the cubic ZnS(110)/orthorhombic SrBi$_2$Ta$_2$O$_9$(100) heterojunction, lattice match 2 was studied in r2SCAN+rVV10 with HSE06 band edges, where its valence offset (film less substrate) equals 1.41 eV and its conduction offset (film less substrate) equals 1.08 eV.

Within r2SCAN+rVV10 with HSE06 band edges, the cubic LiBr(100)/tetragonal InGaP$_2$(001) [zincblende (100)] heterojunction, lattice match 2 is found to have a valence offset (film less substrate) of -2.25 eV and a conduction offset (film less substrate) of 2.10 eV.

orthorhombic CaZrO$_3$(010) with a zinc-blende BN(100) overlayer was studied in r2SCAN+rVV10, where its work of separation equals 2.96 J/m², its shortest distance across equals 1.38 Å and its interface dipole equals 1.43 eV.

the GaSb/In$_x$Al$_{1-x}$As (x = 0.3125) interface, (001) orientation, at the in-plane lattice constant of AlAs$_{0.55}$Sb$_{0.45}$ was studied in HSE06+SOC, where its electron barrier from the first layer into the second equals -0.103 eV, its hole barrier from the first layer into the second equals 1.15 eV, its calculated first layer's gap equals 0.650 eV and its calculated second layer's gap equals 1.70 eV.

CaCdHf2O6 [P21/m] was studied in HSE06, where its calculated band gap equals 5.02 eV.

Within r2SCAN, HfZr$_2$O$_3$ [P$\bar{6}$2c] is found to have a density of 8.91 g/cm³, an energy above competing phases of 36 meV/atom, a cohesive energy of 7.24 eV/atom and a states at Fermi level of 0.02 per eV per atom.

Within r2SCAN+rVV10 with HSE06 band edges, P4/nmm LaOCl(001) on P4/nmm Bi2OS2(001), fit 2 is found to have a valence offset (film less substrate) of -2.55 eV and a conduction offset (film less substrate) of 2.12 eV.

The (010) face of MgZr$_3$N [Cmcm] was studied in r2SCAN, where its work function equals 3.44 eV.